We ran r²SCAN on AlCrVTe4 (space group Pmc21) (remark: the magnetic order is undecided) and found that its net magnetic moment μ is 0.43 Bohr magnetons per atom.

We ran GGA-PBE on Ca3Ni (space group Pnma) and found that its net magnetic moment μ is 0.00 Bohr magnetons per atom.